Simulation summary

titanium(III) fluoride (Cmmm) / r²SCAN+U / principal EFG component V_zz at the Ti site: 9.77 ×10²¹ V/m² / electric field gradient asymmetry η at the titanium nucleus: 0.04 / Ti NQCC (absolute value): 58.4 MHz / Ti NQR frequency ν_NQR (highest line): 12.5 MHz
Pd4Ag (R-3m) / r2SCAN meta-GGA (remark: metallic, and in good metals electrons carry most of the heat) / B/G: 3.26 / longitudinal sound velocity v_L: 4.50 km/s / transverse speed of sound: 2.10 km/s / average speed of sound: 2.36 km/s / θ_D: 283 K / minimum phonon thermal conductivity: 0.78 W/mK
C14H34N12O12S4 (P-1) / r²SCAN+rVV10 / hole effective mass m_h* at 6° to the [10−1] axis: 8.2 m₀ / m_h* (11° from b*): 21 m₀ / hole effective mass m_h* at 22° to the [101] axis: 34 m₀
Na3TbBi2S6 (C2/m) / r2SCAN meta-GGA / valence-band separation E_v1 − E_v2: 0.40 eV